Simulation summary

Crystal; Symmetry; Theory; Result
hexagonal FeSc6Sn2; P-62m, No. 189; r²SCAN; "mean Bader basin volume (Sc) 14.0 Å³; mean Bader basin volume (Fe) 37.6 Å³; mean Bader basin volume (Sn) 40.6 Å³"
Y5Mg; C2/m; r²SCAN; "mean Bader basin volume (Y) 30.7 Å³; mean Bader basin volume (Mg) 35.5 Å³"